rigid-ion Morse (force field) predicts that ideal β-cristobalite silica has an energy per atom referenced to the P41212 structure of 15.90 meV/atom. LDA gives TeSe₂ (space group Pa-3) (remark: doubtful: it includes the strain energy of another functional's geometry) an energy per atom referenced to the P41212 structure of 26.74 meV/atom.